Simulation summary

Calculations on Cd on the Ge site in rutile GeO₂ (charge -1, spin 1/2, about D2h symmetry, nucleus: Ge with 6 O at 1.83 to 1.93 Å, 2.92 Å from the atom with the most spin, mean of 2 alike) with DD-PBE0 on HSE06 geometries yield a quadrupole coupling eQVzz/h of ⁷³Ge of -29.2 MHz and a net spin on the atom (in its Voronoi cell) of -0.003 electrons.